- Cr4AgZnS8 [No. 216]: DFT (PBEsol) ΔHf -0.67 eV atom⁻¹
- NbMo3C4 [No. 42]: hybrid DFT (HSE06) computed energy band gap 0.00 eV
- ordered Cd0.4Zn0.6Te [No. 160], As atom occupying a Te lattice site (As_Te) (site 4 of 5), 1 in every 20 substituted: DFT (r2SCAN) computed largest spacing between adjacent energy levels near the Fermi level 1.269 eV, computed highest occupied to lowest unoccupied eigenvalue gap 0.000 eV; vs measured: Cd0.4Zn0.6Te (alloy, zinc blende, F-43m): optical gap = 1.7 eV (film, direct; thermally evaporated, annealed at 400 C in Ar, UV-VIS-NIR spectroscopy)
- Mg2BN2Br [C2/c], (001) surface, 12.2 Å film: LAK E_vac − E_VBM 6.09 eV
- YNiCuSi2 [No. 119], neutral Cu on the Ni site (Cu_Ni), 25 atoms per supercell, pure elements as reference: r2SCAN+rVV10 defect formation energy 0.51 eV
- RhCu [I41/amd], (101) surface, 9.9 Å film: SevenNet-l3i5 (machine-learned potential) γ_surf 1.63 J m-2
- Ni2InSn3 [No. 224]: hybrid DFT (HSE06) (remark: doubtful) alloy formation enthalpy from the Fm-3m parent compounds NiSn2 and NiIn2 -37.98 meV/atom
- Ga3SeS2 [No. 8]: rVV10 bulk modulus B 34 GPa